a free pair of neutral gallium and tungsten atoms (lowest-energy electronic solution found, classical scattering integral over the repulsive part of the pair potential, energy as ECM) was studied in scalar-relativistic MP2 (remark: not checked against measurements; less sure, as one determinant describes the pair poorly), where its momentum-transfer cross section at 100 eV equals 4.46 Å².

Within scalar-relativistic LDA, a free pair of neutral helium and osmium atoms (lowest-energy electronic solution found, classical scattering integral over the repulsive part of the pair potential, energy as ECM) (remark: not checked against measurements) is found to have a momentum-transfer cross section at 100 eV of 1.67 Å², a momentum-transfer cross section at 300 eV of 0.902 Å², a momentum-transfer cross section at 1000 eV of 0.395 Å² and a momentum-transfer cross section at 3000 eV of 0.159 Å².

a free pair of neutral gallium and arsenic atoms (lowest-energy electronic solution found, classical scattering integral over the repulsive part of the pair potential, energy as ECM) was studied in scalar-relativistic Hartree-Fock (remark: not checked against measurements), where its momentum-transfer cross section at 100 eV equals 3.73 Å², its momentum-transfer cross section at 300 eV equals 2.35 Å², its momentum-transfer cross section at 1000 eV equals 1.33 Å² and its momentum-transfer cross section at 3000 eV equals 0.679 Å².

Within scalar-relativistic MP2, a free pair of neutral bromine and rhodium atoms (lowest-energy electronic solution found, classical scattering integral over the repulsive part of the pair potential, energy as ECM) (remark: not checked against measurements) is found to have a momentum-transfer cross section at 100 eV of 4.47 Å², a momentum-transfer cross section at 300 eV of 2.94 Å², a momentum-transfer cross section at 1000 eV of 1.62 Å² and a momentum-transfer cross section at 3000 eV of 0.851 Å².